{"compound": "densified vitreous SiO2", "system": "one CO2 molecule, one supercell's bottleneck, ring window of 9 Si + 9 O atoms, centered 1.87 Å from the nearest atom of the guest-free host, minimum contact distance d(O–O) = 2.25 Å", "method": "r2SCAN on r2SCAN+rVV10 geometries", "remark": "not checked against measurements; the glass is a bond-switching model", "E_a for permeation (highest transition state on the easiest route through the glass vs. the free gas) [eV]": 2.90, "bottleneck energy of the easiest diffusion path through the glass, relative to the most stable site [eV]": 2.27}